Simulation summary

Ta₄Mo₃ (0001) (No. 166), 6.5 Å film | PBEsol | surface energy per unit area 3.23 J/m^2